First-principles data

We ran DFT (LDA) on NbO2 [C2/m] and found that its density of electronic states g(E) within roughly 0.4 eV on either side of the Fermi level is 0.297 states/eV per atom.
When BaSrRu2O6 [P6_3/mmc, no. 194] is calculated with AM05, the density of electronic states g(E) within roughly 0.4 eV on either side of the Fermi level is 0.609 states/eV per atom.
When Zr2NbMoS8 [Imm2, no. 44] is calculated with r²SCAN+D3(BJ), the density of electronic states g(E) within roughly 0.4 eV on either side of the Fermi level is 0.285 states/eV per atom.
When Pd3PtCu4 [Im-3m] is calculated with DFT (r2SCAN), the density of electronic states g(E) within roughly 0.4 eV on either side of the Fermi level is 1.060 states/eV per atom.
We ran DFT-PBEsol on Ta4FeP [P4/mcc] (-1.2% biaxial strain in the (001) plane) and found that its density of electronic states g(E) within roughly 0.4 eV on either side of the Fermi level is 0.826 states/eV per atom, its ΔE vs. the undeformed cell is 6.072 meV atom⁻¹ and its average in-plane stress (tensile positive) is -5.328 GPa.
We ran hybrid DFT (HSE06) on HfSn7B4N4 [Cm, no. 8] and found that its density of electronic states g(E) within roughly 0.4 eV on either side of the Fermi level is 0.186 states/eV per atom.
When U2Fe3Ge [P6_3/mmc, no. 194] is calculated with BEEF-vdW (remark: doubtful: a missing or small moment may come from starting with too little spin, or none), the density of electronic states g(E) within roughly 0.4 eV on either side of the Fermi level is 1.683 states/eV per atom.
We ran MS0 on Hf4CN [I41md] and found that its density of electronic states g(E) within roughly 0.4 eV on either side of the Fermi level is 0.473 states/eV per atom.